Simulation summary

compound; space group; case; functional; result
HfNbSnS6; P3m1; P substituting for S (site 5 of 6), 1 in 24; LDA; density of states within about 0.4 eV of the Fermi level 0.234 states/eV per atom
LuOBiS2; P4/nmm; sheet, 2 layers; PBE+D3(BJ); hole mass (harmonic mean over directions) 0.101 m_e